Compound, Space group, Case, Method, Remark, Result
Mn2CoZn, P4mm, -, HSEsol, -, "near-Fermi-level density of states (DOS, window half-width ≈ 0.2 eV) 0.315 states/eV per atom; spin polarisation near the Fermi level -15.41 %; largest single-site spin moment (m_max) 4.341 μ_B"
CoIrGe2, Pmn2_1, uniaxial strain ε = +1% along [010], DFT-HSE06, doubtful: it relaxed to a cell whose proportions differ from the given one's by over 8%, "near-Fermi-level density of states (DOS, window half-width ≈ 0.2 eV) 0.185 states/eV per atom; E(ε) − E(0) 0.950 meV atom⁻¹; uniaxial stress (+ tensile, − compressive) 2.357 GPa"
TaMoZn4, F-43m, using the ZrMoZn4 cell parameters, revTPSS, -, "near-Fermi-level density of states (DOS, window half-width ≈ 0.2 eV) 0.429 states/eV per atom"
Ni5PdCu2, I4/mmm, -, DFT-PBEsol, -, "near-Fermi-level density of states (DOS, window half-width ≈ 0.2 eV) 1.171 states/eV per atom; spin polarisation near the Fermi level -55.26 %; GH 85.20 GPa; Young's modulus (Voigt–Reuss–Hill average) 224.8 GPa; elastic stiffness constant C11 352.8 GPa; elastic stiffness constant C12 98.64 GPa"
Y2RhAgAl4, Amm2, -, HISS+SOC, -, "near-Fermi-level density of states (DOS, window half-width ≈ 0.2 eV) 0.333 states/eV per atom"
Hf2Cr3Mn, R-3m, -, DFT-PBEsol, -, "near-Fermi-level density of states (DOS, window half-width ≈ 0.2 eV) 0.691 states/eV per atom; GH 75.52 GPa; Young's modulus (Voigt–Reuss–Hill average) 202.5 GPa; elastic stiffness constant C11 311.6 GPa; elastic stiffness constant C12 159.7 GPa; elastic stiffness constant C13 160.7 GPa"
NbWS2Te2, P-6m2, -, DFT-HSE06, -, "near-Fermi-level density of states (DOS, window half-width ≈ 0.2 eV) 0.612 states/eV per atom"
HfZrCN, P-6m2, -, DFT-PBEsol, -, "near-Fermi-level density of states (DOS, window half-width ≈ 0.2 eV) 0.240 states/eV per atom; GH 150.6 GPa; Young's modulus (Voigt–Reuss–Hill average) 375.7 GPa; elastic stiffness constant C11 476.6 GPa; elastic stiffness constant C12 152.8 GPa; elastic stiffness constant C13 110.6 GPa"
ordered Sn0.25Si0.25Ge0.5, P3m1, -, DFT-r2SCAN, "doubtful: the average over energy may be far from the value at the Fermi level itself, and can even change the other way", "near-Fermi-level density of states (DOS, window half-width ≈ 0.2 eV) 0.048 states/eV per atom"
NbAu2, P6/mmm, at 8 GPa, LAK, -, "near-Fermi-level density of states (DOS, window half-width ≈ 0.2 eV) 0.277 states/eV per atom; Fermi-surface average of vF 6.835 10⁵ m/s"
Sc2HfRh2, P-3m1, -, DFT-r2SCAN, -, "near-Fermi-level density of states (DOS, window half-width ≈ 0.2 eV) 0.593 states/eV per atom"
Ti4TaMo3Al2, P4mm, -, AM05, -, "near-Fermi-level density of states (DOS, window half-width ≈ 0.2 eV) 0.814 states/eV per atom"
1T-titanium(IV) telluride, -, -, LDA+SOC, -, "near-Fermi-level density of states (DOS, window half-width ≈ 0.2 eV) 0.532 states/eV per atom; Fermi-surface average of vF 3.791 10⁵ m/s"
In5Zn, Cmmm, -, BEEF-vdW, -, "near-Fermi-level density of states (DOS, window half-width ≈ 0.2 eV) 0.495 states/eV per atom"
TaIrPdNi, I-4m2, -, r²SCAN+rVV10, -, "near-Fermi-level density of states (DOS, window half-width ≈ 0.2 eV) 0.639 states/eV per atom; Fermi-surface average of vF 3.418 10⁵ m/s"
LaCuGa2Al4, P4/mmm, -, optB86b-vdW, -, "near-Fermi-level density of states (DOS, window half-width ≈ 0.2 eV) 0.266 states/eV per atom"
RuCu, Amm2, -, AM05, -, "near-Fermi-level density of states (DOS, window half-width ≈ 0.2 eV) 0.926 states/eV per atom"
RhPt2Al4, R-3m, -, DFT-r2SCAN, -, "near-Fermi-level density of states (DOS, window half-width ≈ 0.2 eV) 0.134 states/eV per atom"
PtLiZn, I4mm, -, DFT-HSE06, -, "near-Fermi-level density of states (DOS, window half-width ≈ 0.2 eV) 0.198 states/eV per atom; Fermi-surface average of vF 9.472 10⁵ m/s"
Ti6SnSb2, P-62m, -, r²SCAN+SOC, "doubtful: the average over energy may be far from the value at the Fermi level itself, and can even change the other way", "near-Fermi-level density of states (DOS, window half-width ≈ 0.2 eV) 0.596 states/eV per atom"
MnGaF6, R-3, -, WC, -, "near-Fermi-level density of states (DOS, window half-width ≈ 0.2 eV) 0.420 states/eV per atom; spin polarisation near the Fermi level 100 %; largest single-site spin moment (m_max) 3.602 μ_B"
Ru3Sb2, P-3m1, -, optB86b-vdW, -, "near-Fermi-level density of states (DOS, window half-width ≈ 0.2 eV) 0.816 states/eV per atom"
Ga4GeBi2Se, I-42m, -, r²SCAN+rVV10+SOC, -, "near-Fermi-level density of states (DOS, window half-width ≈ 0.2 eV) 0.037 states/eV per atom"
PdPt5Ag2, Immm, uniaxial strain ε = +1.6% along [001], WC, -, "near-Fermi-level density of states (DOS, window half-width ≈ 0.2 eV) 0.968 states/eV per atom"